RPBE//rev-vdW-DF2 predicts that the reaction CCN* → CN* + C* on Ru(0001) (remark: not checked against measurements) has a reaction energy at infinite separation of the adsorbed species of -0.34 eV.
optB88-vdW//rev-vdW-DF2 gives the step c-[CH(SiCl2)CHCHCHCH](ad) → c-[CH(SiCl)CHCHCHCH](ad) + Cl(ad) on the Si-terminated (112) facet of tetragonal-phase MoSi2 (remark: not checked against measurements; the surface itself rearranges) a reaction energy at infinite separation of the adsorbed species of -0.07 eV.
r²SCAN+rVV10 gives the reaction [CH2O3S]H* + RuO4 → [CH2O3S]ORuO2(OH)* at a full inhibitor layer of methanesulfonic acid (bound by MeSO3H + NH2* → CH3SO3* + NH3; 3.4 per nm²), less one molecule per cell, on non-crystalline Si3N4 with 4.3 surface NH2 and 4.3 surface NH per square nanometer (1.16 nm² supercell) (remark: not checked against measurements; its edge-sharing tetrahedra may be unusually reactive; one patch of a glass that a learned potential made; the slab has a lower form) a reaction energy with the products still adsorbed, referenced to the separated reactants of -0.97 eV.
RPBE//rev-vdW-DF2 predicts that Ti(NH3)Cl4* → TiCl4* + NH3* on N/Ti-terminated TiN(100) (remark: this method puts whole depositions too far uphill) has a reaction energy at infinite separation of the adsorbed species of 0.20 eV.
optB88-vdW//rev-vdW-DF2 predicts that the bond scission of adsorbed CH3N(CH2)NH2 that gives CH2N(CH2)NH2* and H* on iridium (111) (remark: not checked against measurements) has a reaction energy at infinite separation of the adsorbed species of -0.20 eV.
optB88-vdW//rev-vdW-DF2 predicts that the CoHCl* + H* → CoCl* + H2* step on the (0001) surface of Co (remark: this method puts whole depositions too far uphill) has a reaction energy at infinite separation of the adsorbed species of 0.74 eV.
rev-vdW-DF2 predicts that the reaction CH2CH(C)O* + O* → CHCH(C)O* + OH* on Rh(211) (remark: not checked against measurements) has a reaction energy at infinite separation of the adsorbed species of 0.10 eV.
optB88-vdW//rev-vdW-DF2 gives the reaction Al(dmap)Cl* → Al(dmap)* + Cl* on Al/Ni-terminated NiAl(110) (dmap: 1-dimethylamino-2-propoxide) (remark: this method puts whole depositions too far uphill) a reaction energy at infinite separation of the adsorbed species of 1.01 eV.
r²SCAN on r²SCAN+rVV10 geometries predicts that the reaction Si-CH3 + H2O → Si-OH + CH4 of one molecule with one Si-CH3 bond in OSG (SiCOH) with one methyl group per three Si atoms (modeled as Si30C10O55H30) (average of 3 typical bonds) (remark: the same calculation in r2SCAN+rVV10 missed its lab check on reaction energies; the glass is a bond-switching model) has an overall reaction energy from the separated molecule and glass to the reacted glass and gaseous by-product (negative if exothermic) of -1.21 eV.
rev-vdW-DF2//r²SCAN+rVV10 gives the reaction O-[C8H11O2Si]* + MoCl5 → O-MoCl4* + [C8H11O2Si]Cl at a full inhibitor layer of trimethoxy(phenyl)silane (bound by SiPh(OMe)3 + H* → SiC8H11O2* + CH4O; 2.1 per nm²) on a-SiO2 with a surface OH coverage of 4.1 per nm² (1.45 nm² supercell) (remark: not checked against measurements; one patch of a glass that a learned potential made; the slab has a lower form) a reaction energy with the products still adsorbed, referenced to the separated reactants of -0.26 eV and a reaction energy including product desorption, relative to the separated reactants of 0.40 eV.
optB88-vdW//rev-vdW-DF2 predicts that the NH3* + O* → NH2* + OH* step on the (110) surface of Mo (remark: not checked against measurements) has a reaction energy at infinite separation of the adsorbed species of 0.30 eV.
r²SCAN+rVV10//rev-vdW-DF2 predicts that AlH(N(CH3)3)* dissociation to Al(N(CH3)3)* and H* on the Cu(111) surface (remark: this method puts whole depositions too far uphill) has a reaction energy at infinite separation of the adsorbed species of -0.02 eV.
r²SCAN+rVV10//rev-vdW-DF2 gives the reaction Ta(Cp)* + H* → Ta* + CpH* on Si-terminated TaSi2(10-12) (remark: this method puts whole depositions too far uphill) a reaction energy at infinite separation of the adsorbed species of 2.54 eV.
rev-vdW-DF2 predicts that surface decomposition of CH2C(CH2)C(CH2)CH2* to CH2C(CH)C(CH2)CH2* + H* on the Al termination of RuAl(100) (remark: not checked against measurements) has a reaction energy at infinite separation of the adsorbed species of 1.34 eV.
r²SCAN+rVV10//rev-vdW-DF2 predicts that the reaction Al(CH3CH(CH2)CH3)2(CH3CH(CH3)O)* → Al(CH3CH(CH2)CH3)(CH3CH(CH3)O)* + CH3CH(CH2)CH3* on Al-terminated γ-TiAl(110) (remark: this method puts whole depositions too far uphill; the slab's lower magnetic state isn't used) has a reaction energy at infinite separation of the adsorbed species of -0.05 eV.
rev-vdW-DF2//r²SCAN+rVV10 predicts that the etch step *ReF2 + *F → ReF3(g) (the Re is an adatom, and takes F from the terrace) on Re(0001) with 1.0×10¹⁴ cm⁻² F adsorbed on the terrace (1.05 nm² surface cell) (remark: not checked against measurements) has an energy of reaction to the adsorbed products, desorption energy not included of -0.03 eV.
ωB97M-V//r²SCAN+rVV10 predicts that the reaction O-H* + Hf(MeCp)2Me(OMe) → O-Hf(MeCp)2(OMe)* + CH4 (Hf(MeCp)2Me(OMe) = methoxo(methyl)bis(methylcyclopentadienyl)hafnium) on a-Al2O3 with a surface OH coverage of 7.2 per nm² (2.22 nm² supercell) (remark: not checked against measurements; one patch of a glass that a learned potential made; the slab has a lower form) has a reaction energy with the products still adsorbed, referenced to the separated reactants of -2.71 eV, a reaction energy including product desorption, relative to the separated reactants of -2.41 eV and a product desorption energy of 0.30 eV.
r²SCAN+rVV10//rev-vdW-DF2 predicts that the step Si2H6* + Cl* → SiH3SiH2* + HCl* on the Ru/Si-terminated (110) facet of RuSi in the CsCl structure (remark: not checked against measurements; an adsorbate has partly split; a bond is so stretched that an adsorbate may be little more than its pieces) has a reaction energy at infinite separation of the adsorbed species of 0.93 eV.
r²SCAN+rVV10//rev-vdW-DF2 predicts that the reaction BHOH* → BH* + OH* on W(110) (remark: not checked against measurements) has a reaction energy at infinite separation of the adsorbed species of -0.21 eV.
rev-vdW-DF2 predicts that SiH2* dissociation to SiH* + H* on Si-terminated RhSi(011), a MnP-type structure indexed with b < a < c (remark: not checked against measurements) has a reaction energy at infinite separation of the adsorbed species of 0.03 eV.
r²SCAN+rVV10//rev-vdW-DF2 predicts that NH2N(ad) → NHN(ad) + H(ad) on β-Mo2N(001) (Mo/N-terminated) (remark: not checked against measurements) has a reaction energy at infinite separation of the adsorbed species of -0.70 eV.
optB88-vdW//r²SCAN+rVV10 gives the reaction [C2H3O2]* + Hf(NMe2)4 → NMe2* + [C2H3O2]Hf(NMe2)3* (Hf(NMe2)4 = tetrakis(dimethylamido)hafnium) at a full inhibitor layer of acetic acid (bound by AcOH + OH* → C2H3O2* + H2O; 4.1 per nm²) on a-TiO2 with a surface OH coverage of 4.1 per nm² (1.46 nm² supercell) (remark: not checked against measurements; in the adsorbed product the ligand only bridges to the surface; one patch of a glass that a learned potential made) a reaction energy with the products still adsorbed, referenced to the separated reactants of -0.89 eV.
RPBE//rev-vdW-DF2 gives the reaction Al(CH3CH(CH2)CH3)3Cl* → Al(CH3CH(CH2)CH3)3* + Cl* on Al/Rh-terminated RhAl(110) (remark: this method puts whole depositions too far uphill) a reaction energy at infinite separation of the adsorbed species of 0.00 eV.
rev-vdW-DF2 predicts that the splitting of SiH2OCH(CH3)2* into CH3CH(CH3)O* and SiH2* on the C54-TiSi2(111) surface with silicon as the outermost layer (remark: not checked against measurements) has a reaction energy at infinite separation of the adsorbed species of 0.18 eV.